DFT results

GeO2 with a SnO2 content of 45%, doped with 10^15.9 Ga atoms/cm³ and 10^16 Si atoms/cm³, after growth at 900 °C with anion share 1; VASP (PBEsol); Fermi level at 300 K: 0.224 eV; acceptor level: 0.128 eV; log10 of the solubility per cm³: 20.16; supersaturation: -0.525 eV
(Mg, Ge)-codoped GaN (10^17.2 and 10^16.75 cm⁻³, respectively) grown at 600 °C, an anion share of 1 and a hydrogen partial pressure of 10^0 bar; our DFT code (r²SCAN) (remark: hydrogen from H2 or its compound with the anion, whichever gives it the lower chemical potential); Fermi level at 300 K: 0.230 eV; acceptor level: 0.218 eV
Li- and Bi-doped ZnO (N_Li = 10^16.65 cm⁻³, N_Bi = 10^16 cm⁻³, T_growth = 1300 °C, anion share = 1); VASP (PBEsol); Fermi level at 300 K: 0.208 eV; log10 of the solubility per cm³: 21.48; supersaturation: -0.359 eV
GeO2, doped with 10^15 cm⁻³ Ga, grown at 800 °C with anion share 1 and 10^−1 bar of hydrogen, annealed at 430 °C; VASP (PBEsol with hybrid band edges) (remark: hydrogen from H2 or its compound with the anion, whichever gives it the lower chemical potential); Fermi level at 300 K: 0.657 eV; acceptor level: 0.178 eV; log10 of the compensating charge per cm³: 15; log10 of the solubility per cm³: 17.96; supersaturation: -1.25 eV